Computed values

Crystal & Symmetry & Functional & Computed smallest direct gap [eV] \\
\hline
PbGe2Si3N8 & R-3m & HSE & 2.192 \\